Calculated properties

Sc9B6N4H4 (P3m1) / r2SCAN meta-GGA / density ρ 3.76 g/cm³ / E_compound − E_competing phases 34 meV atom⁻¹ / cohesive energy of the solid 5.70 eV atom⁻¹ / DOS(E_F) 0.25 per eV per atom
LaBiO2Te (Cmcm) / r²SCAN+rVV10 / density ρ 8.00 g/cm³ / cohesive energy of the solid 5.15 eV atom⁻¹
Li2SrCaAl6N8 (P42/m) / r2SCAN meta-GGA / density ρ 3.41 g/cm³ / E_compound − E_competing phases 2 meV atom⁻¹ / cohesive energy of the solid 5.10 eV atom⁻¹
Ca4SnSe2S3 (Cmcm) / r2SCAN meta-GGA / density ρ 3.59 g/cm³ / E_compound − E_competing phases 39 meV atom⁻¹ / cohesive energy of the solid 4.54 eV atom⁻¹
Al2SnS4 (P4_32_12) / r²SCAN+rVV10 / density ρ 3.09 g/cm³ / cohesive energy of the solid 4.33 eV atom⁻¹
ZnInAlSnN4 (Pc) / r²SCAN+rVV10 / density ρ 6.10 g/cm³ / E_compound − E_competing phases 5 meV atom⁻¹ / cohesive energy of the solid 4.37 eV atom⁻¹
SnB3O6 (R3) / r2SCAN meta-GGA / density ρ 3.42 g/cm³ / E_compound − E_competing phases 41 meV atom⁻¹ / cohesive energy of the solid 6.18 eV atom⁻¹
Y11AlW12O48 (Cm) / r²SCAN+U / density ρ 7.09 g/cm³ / E_compound − E_competing phases 86 meV atom⁻¹
NaPtIn2 (Fm-3m) / r²SCAN+rVV10 / density ρ 9.87 g/cm³ / cohesive energy of the solid 3.54 eV atom⁻¹ / DOS(E_F) 0.249 per eV per atom
MnFe3O2N3 (P3m1) / r2SCAN meta-GGA / density ρ 4.88 g/cm³ / cohesive energy of the solid 4.83 eV atom⁻¹
Ti3W4C7 (P6_3/mmc) / r2SCAN meta-GGA / density ρ 11.26 g/cm³ / E_compound − E_competing phases 3 meV atom⁻¹ / cohesive energy of the solid 7.63 eV atom⁻¹ / DOS(E_F) 0.11 per eV per atom
MgSc8SiS10 (P-1) / DFT-LDA / density ρ 3.29 g/cm³ / E_compound − E_competing phases 69 meV atom⁻¹ / DOS(E_F) 0.23 per eV per atom
Sc8InSe6S6 (C2/m) / r2SCAN meta-GGA / density ρ 3.77 g/cm³ / E_compound − E_competing phases 41 meV atom⁻¹ / cohesive energy of the solid 5.16 eV atom⁻¹ / DOS(E_F) 0.23 per eV per atom
ZnSbO3F (P-1) / r²SCAN+rVV10 / density ρ 6.33 g/cm³ / E_compound − E_competing phases 30 meV atom⁻¹ / cohesive energy of the solid 4.20 eV atom⁻¹
SrZnO2 (Pnma) / r²SCAN+rVV10 / density ρ 5.66 g/cm³ / E_compound − E_competing phases -14 meV atom⁻¹ / cohesive energy of the solid 4.71 eV atom⁻¹
β′-MgAg / r2SCAN meta-GGA / density ρ 6.09 g/cm³ / E_compound − E_competing phases -29 meV atom⁻¹ / cohesive energy of the solid 2.50 eV atom⁻¹ / DOS(E_F) 0.27 per eV per atom [expt.: density = 6.013 g/cm³ (beta', single crystal, 350 K)]
LaAcCoAlO6 (P4/nmm) / r2SCAN meta-GGA / density ρ 8.15 g/cm³ / E_compound − E_competing phases 5 meV atom⁻¹ / cohesive energy of the solid 6.36 eV atom⁻¹
Pb3Te4 (R-3m) / r²SCAN+rVV10 / density ρ 7.92 g/cm³ / E_compound − E_competing phases 132 meV atom⁻¹ / cohesive energy of the solid 3.05 eV atom⁻¹ / DOS(E_F) 0.59 per eV per atom
magnesium tungstate (MgWO4) (C2/m) / r2SCAN meta-GGA / density ρ 5.62 g/cm³ / E_compound − E_competing phases 49 meV atom⁻¹ / cohesive energy of the solid 6.10 eV atom⁻¹ [expt.: MgWO4 (P2/c): density = 6.89 g/cm³]
Cs3Li2CuTe3 (Cmme) / r²SCAN+rVV10 / density ρ 4.79 g/cm³ / E_compound − E_competing phases 46 meV atom⁻¹ / cohesive energy of the solid 2.96 eV atom⁻¹
norsethite barium magnesium carbonate (R-3m) / r2SCAN meta-GGA / density ρ 3.86 g/cm³ / E_compound − E_competing phases 2 meV atom⁻¹ / cohesive energy of the solid 5.93 eV atom⁻¹ [expt.: BaMg(CO3)2 (norsethite): density = 3.84 g/cm³ (calculated from X-ray cell)]
Sr2Pd2Pt (Immm) / r2SCAN meta-GGA / density ρ 8.38 g/cm³ / E_compound − E_competing phases 39 meV atom⁻¹ / cohesive energy of the solid 4.21 eV atom⁻¹ / DOS(E_F) 0.28 per eV per atom
Ba2CeOsO6 (Fm-3m) / r2SCAN meta-GGA / density ρ 7.69 g/cm³ / E_compound − E_competing phases -2 meV atom⁻¹ / cohesive energy of the solid 6.05 eV atom⁻¹
MgHfZrCN2 (P3m1) / r2SCAN meta-GGA / density ρ 7.79 g/cm³ / E_compound − E_competing phases 59 meV atom⁻¹ / cohesive energy of the solid 6.56 eV atom⁻¹ / DOS(E_F) 0.05 per eV per atom